{"formula": "clean TiN(100) surface", "case": "surface Ti atom (bonded to 5 N, and to N of the adsorbate; level with the adsorbate-free surface's top heavy atom; one of 3 alike) beside the adsorbed product of the step W(NtBu)2(NMe2)2 → W(NtBu)2(NMe2)* + NMe2*, adsorbed at an areal density of 0.86/nm²", "xc": "r2SCAN ΔSCF on r2SCAN+rVV10 geometries", "remark": "its lab check passed, but had no case like this; the product may have lower forms", "ΔEB(Ti 2p3/2) relative to the substrate line [eV]": 0.24, "ΔBE_initial(Ti 2p3/2) vs. substrate peak [eV]": 0.28, "ΔBE_final(Ti 2p3/2) vs. substrate peak [eV]": -0.04}
{"formula": "bare GaAs(110)", "case": "Ti atom (bonded to 4 Cl, and to As of the surface) of intact adsorbed TiCl4, coverage 0.74 per nm²", "xc": "r2SCAN ΔSCF on r2SCAN+rVV10 geometries", "remark": "not checked against measurements; less sure, as electrons probably drifted into a level that the hole pulls down; less sure for a transition metal in a compound", "Ti 2p3/2 binding energy shift relative to Ti bonded to 4 Cl in gas-phase TiCl4 [eV]": -3.76, "screening contribution to the Ti 2p3/2 binding energy shift with respect to Ti bound to 4 Cl atoms in gaseous TiCl4 [eV]": -2.98}
{"formula": "fluorinated anatase TiO2 (101), terminal F density 5.2 nm⁻², bridging F density 5.2 nm⁻²", "case": "surface Ti atom (bonded to 2 F and 3 O, and to 2 O of the adsorbate; 1.0 Å below the adsorbate-free surface's top heavy atom) beside intact adsorbed acetylacetone (enol), adsorbed at an areal density of 0.86/nm²", "xc": "r2SCAN ΔSCF on r2SCAN+rVV10 geometries", "remark": "its lab check passed, but had no case like this; a bond of the surface opens; less sure, as electrons probably drifted into a level that the hole pulls down; less sure for a transition metal in a compound", "ΔEB(Ti 2p3/2) relative to the substrate line [eV]": 0.76, "ΔBE_final(Ti 2p3/2) vs. substrate peak [eV]": 0.16}
{"formula": "clean C54-TiSi2(001)", "case": "surface Ti atom (bonded to 8 Si, and to Cl of the adsorbate; 0.1 Å above the adsorbate-free surface's top heavy atom; one of 2 alike) beside reacted MoCl5 (split into Cl3Mo (on Si and Ti) and 2 × Cl (on Ti)), adsorbed at an areal density of 0.64/nm²", "xc": "RPBE ΔSCF on r2SCAN+rVV10 geometries", "remark": "its lab check passed, but had no case like this; the thin slab distorts; the surface is metastable, as it has a lower form; may be in another magnetic state; other products may be lower", "ΔEB(Ti 2p3/2) relative to the substrate line [eV]": 0.74}
{"formula": "clean (-111) face of ZrO2 in the monoclinic phase", "case": "Ti atom (in Cl3Ti; bonded to 3 Cl, and to 2 O of the surface) of the adsorbed product of the step TiCl3* → TiCl2* + Cl* (earlier: TiCl4 dissociates at its bond to Cl), adsorbed at an areal density of 0.75/nm²", "xc": "HSE06 ΔSCF on r2SCAN+rVV10 geometries", "remark": "not checked against measurements; the product may have lower forms; less sure, as electrons probably drifted into a level that the hole pulls down; less sure for a transition metal in a compound", "Ti 2p3/2 binding energy shift relative to Ti bonded to 4 Cl in gas-phase TiCl4 [eV]": -1.91}
{"formula": "β-phase Ga2O3 (010) facet with a hydroxyl layer of 5.8 terminally bound and 5.8 bridge-bonded OH per nm²", "case": "Ti atom (in Cl3Ti; bonded to 3 Cl, and to 3 O of the surface) of the adsorbed product of the step O-H* + TiCl4 → O-TiCl3* + HCl, adsorbed at an areal density of 0.73/nm²", "xc": "HSE06 ΔSCF on r2SCAN+rVV10 geometries", "remark": "not checked against measurements; the product may have lower forms; less sure, as electrons probably drifted into a level that the hole pulls down; less sure for a transition metal in a compound", "Ti 2p3/2 binding energy shift relative to Ti bonded to 4 Cl in gas-phase TiCl4 [eV]": -1.25}
{"formula": "bare Mo(110) slab", "case": "Ti atom (in C4H12N2Ti; bonded to 2 N, and to 2 Mo of the surface) of the adsorbed product of the step Ti(NMe2)3* → Ti(NMe2)2* + NMe2* (earlier: Ti(NMe2)4 dissociates at its bond to NMe2), adsorbed at an areal density of 0.89/nm²", "xc": "PBEsol ΔSCF on r2SCAN+rVV10 geometries", "remark": "not checked against measurements; the product may have lower forms; less sure for a transition metal in a compound", "core-level Ti 2p3/2 binding-energy shift (relative to Ti bonded to 4 N in gaseous Ti(NMe2)4, after adding the adsorbate-free surface's work function) [eV]": -1.56}
{"formula": "fluorinated (001)-oriented m-HfO2 slab with 7.6 bridge-bonded F atoms per nm²", "case": "Ti atom (bonded to 4 Cl, and to O of the surface) of intact adsorbed TiCl4, adsorbed at an areal density of 0.95/nm²", "xc": "r2SCAN ΔSCF on r2SCAN+rVV10 geometries", "remark": "not checked against measurements; one of several forms of this termination; the surface is metastable, as it has a lower form; less sure, as electrons probably drifted into a level that the hole pulls down; less sure for a transition metal in a compound", "Ti 2p3/2 binding energy shift relative to Ti bonded to 4 Cl in gas-phase TiCl4 [eV]": -0.97, "screening contribution to the Ti 2p3/2 binding energy shift with respect to Ti bound to 4 Cl atoms in gaseous TiCl4 [eV]": -1.30}
{"formula": "W(110) slab with a p(2×1) array of O adatoms in threefold-coordinated hollows (½ monolayer)", "case": "Ti atom (in C6H18N3Ti; bonded to 3 N, and to 2 O of the surface) of the adsorbed product of the step Ti(NMe2)4 → Ti(NMe2)3* + NMe2*, adsorbed at an areal density of 0.88/nm²", "xc": "PBEsol ΔSCF on r2SCAN+rVV10 geometries", "remark": "not checked against measurements; the product may have lower forms; less sure for a transition metal in a compound", "core-level Ti 2p3/2 binding-energy shift (relative to Ti bonded to 4 N in gaseous Ti(NMe2)4, after adding the adsorbate-free surface's work function) [eV]": 0.00}